Computed values

thermal ALD of IrAl on Al/Ir-terminated IrAl(110) from Ir(C2H4)2Cp, then AlI3, then H2 (doses: 10 Pa for 2 s then 100 Pa for 10 s then 100 Pa for 10 s, with 5 s purges) was studied in a mean-field microkinetic model on rev-vdW-DF2 (worse than guessing on published processes) (remark: this model missed its lab check; the model has no sink for the precursor's carbon, so any that stays limits growth; no growth of IrAl; that may be false, as this functional puts deposition too far uphill; not yet steady), where its net Al deposition per ALD cycle at 100 °C equals 0.045 atoms/nm² and its net Ir deposition per ALD cycle at 100 °C equals 0.045 atoms/nm².

Within r²SCAN ΔSCF on r²SCAN+rVV10 geometries, an F atom (bonded to C, and to Ti of the surface; one of 2 alike) of intact adsorbed CF2 on clean (100)-oriented TiN surface (0.86 nm⁻² coverage) (remark: not checked against measurements) is found to have a F 1s BE shift (after adding the work function of the surface without adsorbates, reference: F attached to C in CF2 vapor) of -6.34 eV, a F 1s BE shift, initial-state part (adsorbate-free surface WF added, reference: F bonded to C in gas-phase CF2) of -2.69 eV and an electronic relaxation part of the work-function-corrected fluorine 1s XPS shift vs. F attached to C in CF2 vapour (Φ of the adsorbate-free surface added) of -3.65 eV.

Within r²SCAN + Landauer transport, Sn at the (11-24)[1-100] symmetric tilt grain boundary in hcp Ru (substituting for Ru, 3.1 solute atoms per nm²) (remark: this method missed its lab check on pure metals' clean boundaries; may not be converged) is found to have an excess specific resistance relative to the clean boundary of 0.017 fΩ m², a RA of 0.760 fΩ m², a ⟨R⟩, average electron reflection probability of 57.2 % and a ballistic Landauer conductance per unit area of 0.7530 ×10¹⁵ S/m².

A defect pair of a C-on-Si antisite defect and Si-site Ti in 4H-CSi (4H polytype, charge -1, C1 symmetry, local vibrational mode: the highest of 5, mostly of atoms other than the defect's C, in a phonon gap) was studied in PBEsol at r²SCAN's lattice (remark: its lab check passed, but had no case like this), where its harmonic vibrational frequency (96-site supercell, single k-point) equals 700 1/cm.

Within G0W0@ωB97X-D3(BJ)//ωB97X-D3(BJ), gaseous ReOBr (name: bromooxorhenium) (remark: not checked against measurements) is found to have a binding energy of occupied level 13 counted down from the HOMO, degenerate levels counted once of 24.5 eV and a binding energy of occupied level 14 counted down from the HOMO, degenerate levels counted once of 29.3 eV.

An O atom (bonded to 2 Ga and 1 Zn; 2.69 Å from the defect) at an O vacancy holding one H (charge +1; as H on metal; the missing O was bonded to 3 Ga; nearest metals Ga at 1.9 Å, Ga at 2.4 Å, Ga at 2.8 Å, Zn at 2.9 Å and Zn at 3.4 Å) in a-GaZnO (Ga:Zn = 1:1) was studied in LAK on r²SCAN geometries (remark: such values missed their lab check; a learned potential made the glass), where its oxygen-17 quadrupolar coupling C_Q equals 6.15 MHz.

Within PBEsol on r²SCAN geometries, Mn migration by the interstitial mechanism in Ta4N5 [I4/m] (remark: not checked against measurements) is found to have a migration energy for three-dimensional diffusion of 4.68 eV and a solution energy at the highest saddle point, relative to bulk Mn of 6.38 eV.

An O atom (bonded to 3 W of the surface) of the adsorbed product of the step OH* → O* + H* (earlier: OH is adsorbed alone) on pristine W(110) (0.88 nm⁻² coverage) was studied in PBEsol ΔSCF on r²SCAN+rVV10 geometries (remark: its lab check passed, but had no case like this; the product may have lower forms), where its E_B(O 1s) (E_F = 0, calibrated to one experimental line) equals 530.76 eV.